S_Co at the Σ9 (221)[1-10] STGB in fluorite-structured CoSi2, substituted for the most compressed Co atom, one solute atom per 1.27 nm² of grain boundary by r2SCAN (remark: not checked against measurements) -> E_seg relative to a substitutional site in bulk CoSi2 (negative if bound) 0.55 eV